LiCa2YTi4O12 (I4/mmm), at p = 4 GPa by DFT (LDA) → mean atomic volume 10.8 A^3/atom
ordered Sn0.5Si0.5O2 (P-421m) by MACE-MPA-0 (machine-learned potential) → mean atomic volume 10.2 A^3/atom